GGA-PBE run on hexagonal diamond Sn (space group P6_3/mmc), (10-10) facet, 8.0 Å slab, dangling bonds saturated with H finished: E_surf with the bulk solid and H2 molecules as reference states = 0.317 J/m^2